First-principles data

## low quartz (silica), ($\mathrm{Ga_{Si}}$ + $\mathrm{P_{Si}}$) complex, charge 0, C1 symmetry, atom: the defect's P, with 4 O as neighbours
RPBE at r²SCAN's lattice results
Einstein wavenumber ν̃_E in the stiffest direction with the remaining atoms held fixed: 801 cm-1

## OH/H-terminated Si(100)-(2×1), one of each per dimer, with all OH groups on the same side of the dimer row, reaction O-H* + GaMe3 → O-GaMe2* + CH4 (first ligand exchange), 1.18 nm² cell
transition-state theory on HSE06-D3(BJ)//r²SCAN+rVV10 results
remark: r2SCAN+rVV10 missed its lab check on barriers
log10 of the reaction rate per free site in s⁻¹ from the gas at 1 Torr and 100 °C: 0.5
log10 of the reaction rate per free site in s⁻¹ from the gas at 1 Torr and 200 °C: 0.4
log10 of the reaction rate per free site in s⁻¹ from the gas at 1 Torr and 300 °C: 0.4
log10 of the reaction rate per free site in s⁻¹ from the gas at 1 Torr and 400 °C: 0.4
log10 of the rate constant in s⁻¹ from the adsorbed state at 100 °C: 2.3
log10 of the rate constant in s⁻¹ from the adsorbed state at 200 °C: 4.6

## amorphous indium gallium zinc oxide with an atomic ratio of In:Ga:Zn = 2:1:1, In atom (bonded to 6 O; 2.96 Å from the defect) at interstitial H (charge +1; as a hydroxyl; nearest metals Ga at 2.3 Å, In at 2.4 Å, Ga at 2.5 Å, Ga at 2.8 Å and In at 3.0 Å)
DFT (r2SCAN) results
remark: such values missed their lab check, which had only other elements; a learned potential made the glass
¹¹⁵In quadrupole coupling C_Q (eQV_zz/h): -84 MHz
η$_Q$: 0.54

## an extra Na atom in phosphosilicate glass with one P to eight Si, Fermi level at mid-gap
DD-PBE0 on r²SCAN geometries results
remark: not checked against measurements; the glass is a bond-switching model
energetically favored charge state: 1 e

## corundum (alumina), ($\mathrm{Ge_{Al}}$ + $\mathrm{H_{i}}$) complex, in its lowest form at each charge
hybrid DFT (HSE06) results
remark: the supercell may bias an open shell's anisotropy; not checked against measurements
Fermi level above E$_V$ at which the stable charge state changes between 0 and -1, for a hydrostatic volume change of -1.5%: 5.978 eV
Fermi level above E$_V$ at which the stable charge state changes between 0 and -1, for a hydrostatic volume change of +1.5%: 5.698 eV
defect level E(0/-1) − E$_v$, (001) biaxial strain of -2%: 5.930 eV
defect level E(0/-1) − E$_v$, (001) biaxial strain of +2%: 5.536 eV
thermodynamic transition level ε(0/-1) relative to the valence band maximum, uniaxial stress along [100] giving -1% strain: 5.851 eV
thermodynamic transition level ε(0/-1) relative to the valence band maximum, uniaxial stress along [100] giving +1% strain: 5.783 eV

## Zn/Sn co-substituted wurtzite AlN with cation-site fractions of 8.33% Zn and 8.33% Sn, stress-free, one quasi-random Al40Zn4Sn4N48 cell
DFT (r2SCAN) results
remark: the same calculation in r2SCAN+rVV10 missed its lab check
ε$_∞$,⊥: 4.55
ε$_∞$,∥: 4.81

## Zr$_2$Ir (I4/mcm, no. 140), r2SCAN structure
r²SCAN + Boltzmann transport with a constant relaxation time results
remark: this method missed its lab check on Hall coefficients for a constant mean free path; the lattice has imaginary phonons at 295 K in one or more functionals; the mean Hall coefficient's sign depends on the scattering that is assumed
weak-field ordinary Hall coefficient at 295 K with the magnetic field along the a axis: 3.42 ×10⁻¹⁰ m³/C
low-field ordinary R$_H$ (295 K, H ∥ c): -4.46 ×10⁻¹⁰ m³/C
ordinary ⟨R$_H$⟩ (295 K, B → 0, orientation average): 0.796 ×10⁻¹⁰ m³/C

## N on O's site in amorphous In-Ga-Zn oxide (In:Ga:Zn = 2:2:1), mean over 4 sites with 1 In + 2 Ga around the replaced O
hybrid DFT (HSE06) results
remark: a learned potential made the glass; not checked against measurements, and a related check on crystals missed; a single hole may be bound too weakly
transition level ε(+/0) measured down from the CBM: 1.13 eV
transition level ε(0/−) measured down from the CBM: 0.73 eV
transition level ε(+/0) measured from the VBM: 1.35 eV
transition level ε(0/−) measured from the VBM: 1.75 eV

## reaction Rh(acac)(cod)* + O* → Rh(CH3C(O)CHC(CH2)O)(cod)* + OH* on Rh(211), acac: acetylacetonate, cod: 1,5-cyclooctadiene
RPBE//rev-vdW-DF2 results
remark: this method puts whole depositions too far uphill
ΔE$_r$ (each adsorbed species calculated separately): -0.72 eV

## GaN(0001), with three Cl for every four top Ga atoms, etch step *GaCl2 + *N + HF(g) + HF(g) → *GaCl2-F + *N-H + HF(g) (HF splitting its H-F bond over GaCl2 and N, with a second HF as the proton's relay), 1.05 nm² cell
r²SCAN+rVV10 results
remark: not checked against measurements; a higher saddle may lie on the way; other bonds change too; the polar slab has an unscreened field; the product isn't quite the equation's; the saddle covers only a later part of the step; the saddle covers only part of the step
barrier for the reverse step, starting from an intermediate: 0.78 eV

## the aqueous conversion of [Co(HPO4)(H2O)5] (octahedral, quartet, ligand bound by 1 phosphoryl O, protonated at phosphoryl O) to [Co(HPO4)(H2O)4] (octahedral, quartet, ligand bound by 2 phosphoryl O, protonated at phosphoryl O), balanced by liquid water; ligand, in any protonation state: phosphate
r²SCAN-D4/SMD//B3LYP-D4 with no outer waters results
remark: not checked against measurements; a structure keeps a stray imaginary mode
change in standard Gibbs free energy at 25 °C: 13.8 kJ mol⁻¹

## perovskite SrTiO$_3$ with 4 Sr replaced by Ca in a supercell of 8 formula units, one quasi-random cell, (110) film at -2% biaxial strain, space group Pm, pseudocubic axes a ≤ b, single domain at 0 K and fixed strain
DFT (LDA) results
remark: the same calculation in r2SCAN+rVV10 missed its lab check; the perovskite cell's tilts and polarity may come from its cation order; for one orientation of the dopants; the cell is polar, so this may be a frozen ferroelectric's response; r2SCAN+rVV10 missed a lab check of how strain shifts anatase's soft mode; omits the quantum motion that keeps real SrTiO3 non-polar
induced OOP polarization at 1 MV/cm (dielectrically softer sense): 10.27 μC cm⁻²
dielectric energy storage density under 1 MV/cm perpendicular to the film for the softer field sign: 5.19 J/cm³

## monoclinic HfO2 (P21/c), interstitial B, charge +2, spin 1/2, about C1 symmetry, nucleus: O with 1 B at 1.44 Å and 3 Hf at 2.20 to 2.31 Å, 1.44 Å from the atom with the most spin
r²SCAN on HSE06 geometries results
remark: this charge is never the stable one
Voronoi spin population of the atom: 0.038 electrons

## perovskite BaZrO$_3$ with 1 Ba replaced by Ca in a supercell of 8 formula units, stress-free, space group Pm
DFT (LDA) results
remark: not checked against measurements
computed bandgap: 3.34 eV

## gaseous SiClBrI2, name: bromochlorodiiodosilane
ωB97M-V without VV10//ωB97X-D3(BJ) results
remark: not checked against measurements
average static electronic dipole polarizability: 19.0 Å^3

## the reaction CCHC(C)CH(C)O* → CCHC(C)CHC* + O* on Ru(10-11)
r²SCAN+rVV10//rev-vdW-DF2 results
remark: the same calculation in rev-vdW-DF2 missed its lab check
E$_a$ from the adsorbed reactant: 0.30 eV

## gaseous Rh(C5Me5)(CO)2, name: dicarbonyl(pentamethylcyclopentadienyl)rhodium
binary-encounter-Bethe (BEB) theory on Hartree-Fock orbitals with an ωB97M-V threshold results
remark: not checked against measurements; Hartree-Fock's electronic state may differ from DFT's
electron-impact ionisation rate coefficient for Maxwellian electrons at kT = 2 eV: 1.4e-15 m³/s
electron-impact ionisation rate coefficient for Maxwellian electrons at kT = 3 eV: 7.8e-15 m³/s
electron-impact ionisation rate coefficient for Maxwellian electrons at kT = 5 eV: 4.3e-14 m³/s
electron-impact ionisation rate coefficient for Maxwellian electrons at kT = 10 eV: 2.2e-13 m³/s

## one added water molecule (whole or as two hydroxyls) in amorphous In-Ga oxide (In:Ga = 3:1), charge 0, as two hydroxyls, with O bonded to In at 2.17 Å, In at 2.21 Å, In at 2.23 Å, and O bonded to Ga at 1.86 Å, Ga at 2.17 Å
DFT (r2SCAN) results
remark: a learned potential made the glass
highest harmonic wavenumber of the defect with the host atoms frozen: 3333 cm-1
average Bader effective charge of the O in question: -1.30 e

## CH$_3$C(CH$_3$)NC(CH$_3$)(O)O on the (111) surface of copper
rev-vdW-DF2 results
remark: this method missed its lab check
formation energy w.r.t. CH$_4$(g) + NH$_3$(g) + H$_2$O(g) + H$_2$(g): 5.55 eV

## HfO$_2$:Ce in the polar orthorhombic phase at 12.5% cation substitution, the dopants filling adjacent (100) cation planes in turn, stress-free, Hf28Ce4O64 cell, uniform polarization reversal with the polar and spacer layers swapping roles
DFT (r2SCAN) results
remark: not checked against measurements
energy of the polarization-reversed state with respect to the starting state, for a fixed dopant arrangement: -0.1 meV per formula unit
half of the polarisation reversal 2P_s along the c-axis: 48.7 μC cm⁻²

## dissociative electron attachment to gas-phase SiCl$_2$BrI yielding I⁻ and SiCl$_2$Br
PBE0-D3(BJ)//ωB97X-D3(BJ) results
remark: not checked against measurements
thermodynamic threshold (T = 0 K): 0.04 eV

## organosilicate glass (SiCOH) with CH3/Si = 1 (Si$_{22}$C$_{22}$O$_{33}$H$_{66}$ model), reaction Si-O + HBr → Si-Br + H-O of one molecule with one Si-O bond, mean over 3 typical bonds
PBE0-D3(BJ) on r²SCAN+rVV10 geometries results
remark: the same calculation in r2SCAN+rVV10 missed its lab check on reaction energies; the glass is a bond-switching model
E(product) − E(empty glass) − E(free molecule): 0.42 eV

## the gas-phase dissociative ionization e⁻ + Ni(CO)(CNMe) → Ni(CO)⁺ + CNMe + 2 e⁻, CNMe: methyl isocyanide
PBE0-D3(BJ)//ωB97X-D3(BJ) results
remark: not checked against measurements
thermodynamic threshold (T = 0 K): 9.44 eV

## acid hydrolysis of the P-O bond in PH(O)(OCH$_2$CH$_3$)-OCH$_2$CH$_3$ by aqueous H$_3$O⁺, 3 further explicit waters, etchant at 1 mol/L, associative path
ωB97M-V/SMD//B3LYP-D4 results
remark: this method missed its lab check; a lower path may exist; probably too high, as the hydronium must stay beside the bond
Gibbs free energy barrier at 25 °C (largest rise from the reactants or any preceding minimum): 116.8 kJ mol⁻¹
log10 of the per-bond transition state theory rate in s⁻¹ at 25 °C in 1 M etchant: -7.7
log_10 of the second-order transition-state theory rate constant per bond in M⁻¹ s⁻¹ (25 °C, dilute limit): -7.7